tetragonal FeIr₃ [P4/mmm, No. 123], under biaxial strain of +2.25% in the (001) plane; BEEF-vdW; magnetization M: 0.00 μB/atom
Co2Pd3Pt3 [Fmmm]; GGA-PBEsol; magnetization M: 0.75 μB/atom